{"formula": "CsScS3", "sg": "P21/c", "xc": "DFT-r2SCAN", "density [g/cm³]": 2.94, "energy above competing phases [meV/atom]": 74, "cohesive energy [eV/atom]": 4.27}